{"compound": "ordered In₀.₅Ga₀.₅As₀.₈₇₅P₀.₁₂₅", "space_group": "Pm, No. 6", "method": "r2SCAN", "electron effective mass [m_e]": 0.03}
{"compound": "In₂H₂ClF₃", "space_group": "Fmmm, No. 69", "method": "PET-MAD-S 1.6 (machine-learned potential)", "remark": "doubtful: the cell and its end members may not have kept one structure", "energy of mixing from InHF2 and InHCl2 in the P4/mmm structure [meV/atom]": 20.36}
{"compound": "SrIn₂SbP (112̄0) surface", "space_group": "P6₃mc, No. 186", "system": "6.6 Å film", "method": "PBE", "surface energy [J/m2]": 0.58}
{"compound": "ordered PtS₀.₄Se₁.₆", "space_group": "C2/m, No. 12", "system": "2D form, 1 layer", "method": "PBE+D3(BJ)", "cleavage energy [J/m2]": 0.61}